Simulation summary

crystal  symmetry  functional  result  observed
manganese niobium oxide MnNb$_{3}$O$_{6}$  C2/m  r2SCAN+U shifted to the HSE06 gap  calculated absorption onset energy minus bandgap 0.36 eV; photon energy hν at the 10 per micron onset of direct absorption 0.88 eV; coefficient of direct absorption for 589 nm light 23 per μm; limiting efficiency of a 0.5-micrometre-thick solar cell based on the direct absorption spectrum 7.6 %  -
CeNbO$_{4}$Cl  C2/m  r2SCAN  ⟨V$_{Bader}$⟩(Ce) 15.7 Å³; ⟨V$_{Bader}$⟩(Nb) 11.5 Å³; ⟨V$_{Bader}$⟩(O) 16.3 Å³; ⟨V$_{Bader}$⟩(Cl) 31.5 Å³  -
C$_{14}$H$_{16}$B$_{2}$F$_{4}$N$_{4}$  P2$_{1}$/c  r2SCAN+rVV10 shifted to the HSE06 gap  refractive index in the long-wavelength limit 1.89; ion-clamped dielectric constant 3.55; refractive index at 589 nm 2.20; long-wavelength birefringence 0.608; birefringence value (Δn) at λ = 589 nm 1.243; photon energy hν at the 1 per micron onset of direct absorption 2.54 eV  -
RbZnSbCl$_{6}$  P312  r2SCAN+rVV10  ΔE$_{hull}$ 58 meV per atom; cohesive energy per atom 2.91 eV/atom; crystallographic density D$_{x}$ 2.96 g/cm^3; heat of formation with spin-orbit effects included -1.440 eV/atom  -
Ti$_{3}$Ta$_{4}$Nb$_{4}$ intermetallic  C2/m  r2SCAN  spectral position of the reflectivity minimum 540 nm; reflectivity at the dip wavelength 46 %  -
CdSiO3  C2/c  r2SCAN  ΔE$_{hull}$ 21 meV per atom; cohesive energy per atom 5.20 eV/atom; crystallographic density D$_{x}$ 5.13 g/cm^3  CdSiO3 (P21/c): density 4.928 g/cm³
Cr$_{2}$GeVS$_{6}$  R3  r2SCAN shifted to the HSE06 gap  calculated absorption onset energy minus bandgap 0.10 eV; photon energy hν at the 10 per micron onset of direct absorption 1.34 eV; coefficient of direct absorption for 589 nm light 25 per μm; limiting efficiency of a 0.5-micrometre-thick solar cell based on the direct absorption spectrum 28.9 %  -
thallium iron tin oxide TlFe$_{2}$SnO$_{6}$  P1  r2SCAN+U  magnetization 0.098 T; degree of spin polarisation at the Fermi energy 83 %  -